First-principles data

TiNiGe (No. 189) was studied in HSE06, where its volume per atom equals 14 Å^3/atom.

Fe6SiGe2 (P-62m) was studied in optB88-vdW, where its volume per atom equals 12 Å^3/atom.

BaRuPb2O6 (No. 148) was studied in HSE06, where its near-Fermi-level density of states (DOS, window half-width ≈ 0.2 eV) equals 0.159 states/eV per atom, its electron spin polarization in an energy window around E_F equals 99.99 % and its maximum local spin moment equals 1.584 Bohr magnetons.

Ge3Sb4 (Fd-3m) was studied in HISS, where its calculated E_gap equals 0.0 eV.

Ga3AlP4 (No. 115) (+1.5% biaxial strain in the (001) plane) was studied in SevenNet-0 (machine-learned potential), where its E(ε) − E(0) equals 2.774 meV/atom and its average of the two in-plane principal stresses (tension taken as positive) equals 1.429 GPa.

Ti3GeO8 (P-4m2) (on the lattice of Sn3GeO8) was studied in HISS+SOC, where its calculated lowest direct band-gap energy E_dir equals 4.324 eV.

Sc3In2GaN6 (No. 164) was studied in r²SCAN+rVV10, where its directionally averaged hole effective mass (harmonic mean) equals 0.634 m_0.

Within HSE06, MgIn2O4 (No. 63) is found to have a ρ of 6.497 g/cm^3, a ⟨d_NN⟩ of 2.127 Å, an a-axis length of 3.069 Å, a cell length b of 10.30 Å, a c-axis lattice parameter of 10.28 Å and a mean In-site bond distance (CN = 6) of 2.177 Å.